Computed values

[GGA-PBEsol] B1 LaP, uniaxially strained by +1.5% along [001], zero transverse strain: computed band gap = 0.0 eV
[DFT-LDA] ordered Sc0.5In0.5N [P4/mmm], under an applied pressure of 6 GPa (remark: doubtful): hole mass (harmonic mean over directions) = 0.490 m_e
[GGA-PBE] wurtzite CdSe [P63mc], under an applied pressure of 1 GPa: hole mass (harmonic mean over directions) = 0.177 m_e [measured: CdSe (P63mc) at ambient pressure: hole mass 0.6 m_e]
[PET-MAD-S 1.6 (machine-learned potential)] MgZnSe2 [P-4m2]: bulk modulus = 54 GPa